Simulation summary

| formula | symmetry | system | theory | remark | substitution energy [eV] |
|---|---|---|---|---|---|
| Zr<sub>3</sub>Nb<sub>3</sub>C<sub>2</sub>N<sub>4</sub> | P4mm | tantalum at the niobium position (Ta<sub>Nb</sub>) (site 1 of 3), 1 in 12 | HSE06 hybrid DFT | doubtful: it includes the strain energy of another functional's geometry | 0.05 |
| Y<sub>3</sub>Ru<sub>2</sub>Au | P4/mmm | copper at the gold position (Cu<sub>Au</sub>), 1 in 4 | DFT-LDA | doubtful: it includes the strain energy of another functional's geometry | 1.42 |